Computed values

RbCd4As2P in R-3m, No. 166 by r2SCAN+rVV10 => reflectance (450 nm) 38 %, reflectance (550 nm) 31 %, reflectance (633 nm) 33 %, reflectance (650 nm) 33 %
Rb2PoTe3O12 in R-3m, No. 166 by r2SCAN shifted to the HSE06 gap => refractive index at long wavelengths 1.95, electronic permittivity 3.82, refractive index at 589 nm 2.03, birefringence at long wavelengths 0.037, birefringence at 589 nm 0.053, Abbe number 14